DD-r²SCAN run on HZO (HfZrO4) (Pc), Zn atom occupying a Hf lattice site, total magnetization (μB): 1 for q = -1, 0 for q = -2 (remark: one charge is never the lowest (negative U); such values missed their lab check) finished: photon energy of vertical emission on electron capture at charge -1, if radiative = 3.41 eV, vertical optical transition energy for electron ionization at q = -2 = 6.05 eV
HSE06 on r²SCAN geometries run on InGaZnO4 (amorphous), O atom (bonded to 1 Ga and 2 Zn; 2.55 Å from the defect) at an O vacancy holding one H (charge -1; as H on metal; the missing O was bonded to 2 In, 1 Ga and 1 Zn; nearest metals In at 1.8 Å, Zn at 1.9 Å, Ga at 2.3 Å, In at 2.6 Å and Zn at 3.0 Å) (remark: such values missed their lab check; a learned potential made the glass; it may ionize in a larger cell; metals trap two of the electrons, and in HSE06 such forms are almost never as stable as charge +1) finished: electric quadrupole coupling constant C_Q of the O-17 nucleus = 5.54 MHz
PBEsol ΔSCF on r²SCAN+rVV10 geometries run on SiO2(101) (α-cristobalite, single SiOH: 4.9 nm⁻²), C atom (bonded to 3 H and C; 1.4 Å above the adsorbate-free surface's top heavy atom) of intact adsorbed AlEt2Cl, at a coverage of 0.61/nm² (remark: its lab check passed, but had no case like this) finished: C 1s core ionization energy (relative to the vacuum level of the surface with no adsorbate, calibrated using one experimental peak) = 289.88 eV
DD-RSH-CAM run on Ge4SeS3 (P-1), interstitial O, an ordered alloy (remark: a further charge may be stable; a lower state may be missing; this method missed its lab check) finished: maximum stable charge state, q_max = 0.00 e, minimum stable charge state = -2 e